Calculated properties

Crystal & Method & Remark & C interstitial migration barrier along [$\bar{1}$30] [eV] \\
\hline
C diffusion along the Σ5 (001) twist grain boundary in fcc Rh & r2SCAN & this method missed its lab check; may depend on the cell's width & 1.02 \\